r2SCAN+U gives Ba₂Mn₂F₁₁ in P3₂ a formation energy of -3.3 eV/atom.
r2SCAN predicts that Li₄SbS₄ in Cmcm has a formation energy of -1.0 eV/atom.